Computed values

With optB88-vdW, we obtain for A15 Zr3Au (space group Pm-3n) (-1% biaxial strain in the (110) plane) a DOS within ~0.2 eV of EF of 1.116 states/eV per atom. With LDA (VWN), we obtain for a 2D form of S2Se2SnTi a DOS within ~0.2 eV of EF of 0.175 states/eV per atom. Calculations on CGe2Pb (space group R3m) ((11-20)-plane biaxial strain: -0.8%) with GGA-PBEsol yield a DOS within ~0.2 eV of EF of 0.102 states/eV per atom, an energy relative to the unstrained structure of 1.396 meV/atom and a direction-averaged in-plane stress σip (positive for tension) of -1.290 GPa. With MS2, we obtain for a 2D form of Te2W (uniaxially strained in-plane by +2%, normal to a shortest lattice vector) a DOS within ~0.2 eV of EF of 0.184 states/eV per atom. Calculations on Li2Sn2C3 (space group R3m) (at 6 GPa) with GGA-PBE yield a DOS within ~0.2 eV of EF of 0.309 states/eV per atom. Calculations on MoRu2Pt2Al4 (space group P3m1) with GGA-PBEsol (remark: doubtful: the average over energy may be far from the value at the Fermi level itself, and can even change the other way) yield a DOS within ~0.2 eV of EF of 0.707 states/eV per atom. Calculations on C2MoV (space group P4/mmm) ((110)-plane biaxial strain: +1.5%) with GGA-PBE yield a DOS within ~0.2 eV of EF of 0.599 states/eV per atom, a mean Fermi velocity ⟨vF⟩ of 5.057 10⁵ m/s, an energy relative to the unstrained structure of 9.554 meV/atom and a direction-averaged in-plane stress σip (positive for tension) of 10.13 GPa. With SCAN, we obtain for ReS2Se2Sn (space group P3m1) (at 1.5 GPa) a DOS within ~0.2 eV of EF of 0.379 states/eV per atom. With GGA-PBEsol, we obtain for Al2BrP (space group P4/mmm) a DOS within ~0.2 eV of EF of 0.361 states/eV per atom and a mean Fermi velocity ⟨vF⟩ of 9.136 10⁵ m/s. With GGA-PBEsol, we obtain for Ge2Ta (space group Fddd) a DOS within ~0.2 eV of EF of 0.398 states/eV per atom. With r²SCAN, we obtain for MoS4Zr (space group P-6m2) (remark: doubtful) a DOS within ~0.2 eV of EF of 0.139 states/eV per atom. Calculations on ClOTi (space group Pmmn) ((001)-plane biaxial strain: +3%) with DFT-LDA yield a DOS within ~0.2 eV of EF of 0.501 states/eV per atom and a direction-averaged in-plane stress σip (positive for tension) of 6.291 GPa. With r²SCAN, we obtain for NdSe (space group Fm-3m) (lattice fixed to that of NdTe) a DOS within ~0.2 eV of EF of 2.370 states/eV per atom, a mean Fermi velocity ⟨vF⟩ of 1.068 10⁵ m/s, a DOS spin polarization near EF of 88.41 % and a largest single-site spin moment (m_max) of 3.550 μ_B. As measured, unstrained NdSe (cubic, Fm-3m) has an ordered moment of 1.57 μB (for Nd, 4.2 K). With GGA-PBEsol, we obtain for As2Ga2InSb (space group P3m1) (remark: doubtful) a DOS within ~0.2 eV of EF of 0.031 states/eV per atom. Calculations on hcp Pt (space group P63/mmc) with GGA-PBEsol yield a DOS within ~0.2 eV of EF of 1.767 states/eV per atom. Calculations on Cs2LiMnF6 (space group Fm-3m) with PBE+U yield a DOS within ~0.2 eV of EF of 0.453 states/eV per atom, a DOS spin polarization near EF of 100 % and a largest single-site spin moment (m_max) of 3.904 μ_B.